First-principles data

Formula  Symmetry  Functional  States at Fermi level with spin-orbit coupling [per eV per atom]
trigonal RhAuSn<sub>2</sub>  P-3m1, No. 164  r²SCAN  0.40